Calculations on GeSiO4 in Cmmm (+3% biaxial strain in the (001) plane) with LDA yield a strain energy per atom of 20.48 meV/atom and a mean biaxial stress (tension positive) of 12.06 GPa.
Calculations on La2FeAlO6 in R-3 (-0.8% biaxial strain in the (0001) plane) with PET-OMat-S (machine-learned potential) yield a strain energy per atom of 1.357 meV/atom and a mean biaxial stress (tension positive) of -2.299 GPa.
With PBEsol, we obtain for BaCaF4 in R-3m (+1.5% biaxial strain in the (11-20) plane, other dimensions held) a strain energy per atom of 3.379 meV/atom and a mean biaxial stress (tension positive) of 2.187 GPa.
With PBEsol, we obtain for In6AlPAs6 in Cm (+2% (010) biaxial strain) a strain energy per atom of 7.408 meV/atom and a mean biaxial stress (tension positive) of 2.196 GPa.
Calculations on Hg5Se4Te in I-4m2 (under uniaxial strain of +1.5% in the [100] direction) with PBEsol yield a strain energy per atom of 0.845 meV/atom and an applied uniaxial stress (σ > 0 for tension) of 0.612 GPa.
With SevenNet-l3i5+D3(BJ) (machine-learned potential), we obtain for K2BaSnO4 in C2/m (biaxially strained by +3.6% in the (100) plane, cell otherwise fixed) a strain energy per atom of 22.51 meV/atom and a mean biaxial stress (tension positive) of 5.347 GPa.
Calculations on Co5PdNi4 in P3m1 (-2.25% biaxial strain in the (0001) plane) with SevenNet-0 (machine-learned potential) yield a strain energy per atom of 14.45 meV/atom and a mean biaxial stress (tension positive) of -9.101 GPa.
With PBE+D3(BJ), we obtain for rock-salt AgCl in Fm-3m (-2% biaxial strain in the (111) plane) a strain energy per atom of 0.955 meV/atom and a mean biaxial stress (tension positive) of -0.388 GPa.
Calculations on ZrO2 in P42/nmc (+1% uniaxial strain along [100]) with PBEsol yield a strain energy per atom of 0.744 meV/atom and an applied uniaxial stress (σ > 0 for tension) of 2.317 GPa.
With PET-MAD-S 1.6 (machine-learned potential), we obtain for SrPbCl4 in R-3m (under uniaxial strain of +1.5% in the [11-20] direction) a strain energy per atom of 0.614 meV/atom and an applied uniaxial stress (σ > 0 for tension) of 0.451 GPa.
With PET-OMAD-S+D3(BJ) (machine-learned potential), we obtain for orthorhombic BaTiO3 (+2% (010) biaxial strain) a strain energy per atom of 10.02 meV/atom and a mean biaxial stress (tension positive) of 6.150 GPa.
With PET-OMat-S (machine-learned potential), we obtain for TiNbSi4 in Pmma (-4.5% (001) biaxial strain) a strain energy per atom of 65.93 meV/atom and a mean biaxial stress (tension positive) of -16.91 GPa.
Calculations on LiAlPI in P63mc (-1% biaxial strain in the (0001) plane) with PET-MAD-S 1.6 (machine-learned potential) yield a strain energy per atom of 0.959 meV/atom and a mean biaxial stress (tension positive) of -0.554 GPa.
Calculations on Zn2SnGeN4 in Pc (under uniaxial strain of -1% in the [100] direction) with PET-OMat-S (machine-learned potential) yield a strain energy per atom of 1.036 meV/atom and an applied uniaxial stress (σ > 0 for tension) of -2.581 GPa.
Calculations on MoWO6 in Amm2 (-0.8% (001) biaxial strain) with PET-OMat-S (machine-learned potential) yield a strain energy per atom of 1.801 meV/atom and a mean biaxial stress (tension positive) of -2.482 GPa.
Calculations on ilmenite CdSnO3 (+1% (10-10) biaxial strain) with MACE-MPA-0+D3(BJ) (machine-learned potential) yield a strain energy per atom of 1.601 meV/atom and a mean biaxial stress (tension positive) of 1.923 GPa.